{"formula": "P impurity at the Sigma 3 (111) symmetric tilt boundary about [1-10] in bcc Mo", "case": "1 solute atom per 0.69 nm²", "xc": "DFT (PBEsol)", "remark": "only its sign in r2SCAN was checked against measurements", "Rice-Wang ΔW_sep per solute, most favorable free-surface site on either side of the fracture (< 0 embrittling) [eV]": -0.65}
{"formula": "P at the Σ5 (001) twist grain boundary in fcc Cu", "case": "one solute atom per 0.64 nm²", "xc": "r2SCAN meta-GGA", "remark": "only its sign was checked against measurements", "Rice-Wang ΔW_sep per solute, most favorable free-surface site on either side of the fracture (< 0 embrittling) [eV]": -0.76, "solute-induced change in work of separation, with the solute at its most stable site on either fracture surface [J/m²]": -0.19}